{"formula": "monoclinic ZrO2", "sg": "P21/c", "case": "at 3 GPa", "xc": "DFT (PBEsol)", "longest distance from O to its first shell of neighbours [Å]": 2.221, "change in volume [%]": -1.937}
{"formula": "BeS2Zn", "sg": "P3m1, trigonal", "case": "+2% axial strain in the [0001] direction", "xc": "DFT (PBEsol)", "volume [Å³/atom]": 16.9}